Calculated properties

amorphous InGaZnO4, O atom (neighbours Ga at 1.85 Å (which has 4 O), Zn at 2.05 Å (5 O), In at 2.17 Å (5 O), In at 2.42 Å (5 O)), defect-free, quenched sample 6 | r2SCAN ΔSCF (remark: not checked against measurements; a learned potential made the glass) | O 1s XPS binding energy shift vs. the mean over O atoms in the defect-free film: 0.15 eV